At the DFT-r2SCAN level, TiCrNiAl in F-43m, cubic ([001] axis strained by +2.4%, remaining dimensions unchanged) shows a magnetic moment of 1.2 μB/atom. According to DFT-PBEsol, Ga$_3$PSb$_2$ in P3m1, trigonal (strained +3% in shear between [0001] and [11-20]) (remark: without LO-TO splitting) has a highest phonon wavenumber at q = 0 (without LO–TO splitting) of 339 cm^-1. According to PET-OMAD-S (machine-learned potential), V$_2$CuAl in I4/mmm, tetragonal has a single-crystal elastic constant C11 of 168.8 GPa, a single-crystal elastic constant C12 of 175.3 GPa, a single-crystal elastic constant C13 of 121.4 GPa, a single-crystal elastic constant C33 of 244.8 GPa and a single-crystal elastic constant C44 of 122.6 GPa. At the DFT-PBEsol level, Li$_2$Al$_2$Te$_3$Se in C2, monoclinic shows a hole effective mass m$_h$* harmonically averaged over directions of 0.451 m₀, a Hill shear modulus of 13.62 GPa, an E$_{Hill}$ of 35.75 GPa, a highest Γ-point phonon frequency of the simulation cell of 355.0 cm^-1, a mixing energy relative to LiAlSe$_2$ and LiAlTe$_2$ in the I-42d structure of 6.403 meV/atom and a ν$_{VRH}$ of 0.313. At the TASK level, KIrS$_2$ in P-3m1, trigonal shows an electron effective mass m* of 0.55 m₀. According to DFT-r2SCAN, BaSe2S in P-421m (-3% uniaxial strain along [100]) has an energy difference ΔE with respect to the unstrained lattice of 2.604 meV/atom and a uniaxial tensile stress (negative in compression) of -1.006 GPa. According to DFT-r2SCAN, ZrTaN in P4/nmm, tetragonal has a ρ$_{0λ}$ along c of 14.59 10⁻¹⁶ Ω m². At the DFT-PBEsol level, NaAuBaSe$_2$ in P2/c, monoclinic (fixed NaAuPbSe$_2$ cell) (remark: without LO-TO splitting) shows a highest phonon wavenumber at q = 0 (without LO–TO splitting) of 247 cm^-1. According to rev-vdW-DF2, 3R-WS$_2$ in R3m, rhombohedral (+4.5% (0001) biaxial strain, out-of-plane dimension fixed) has a computed smallest direct gap of 1.360 eV. Experiment gives unstrained WS2 (3R, R3m) a smallest direct gap of 2.06 eV (77 K, A exciton transition energy, exciton binding not added). According to DFT-r2SCAN, Cs$_2$MoOBr$_5$ in I4mm, tetragonal (+3% (001) biaxial strain, out-of-plane dimension fixed) has a magnetic moment of 0.1 μB/atom. At the BEEF-vdW level, PbAt$_2$ in Cmc2$_1$, orthorhombic shows a volume per atom of 51 Å^3/atom. According to DFT-HSE06, Pd$_2$Ni in I4/mmm, tetragonal ([001] axis strained by +3%, remaining dimensions unchanged) has a magnetic moment of 0.6 μB/atom.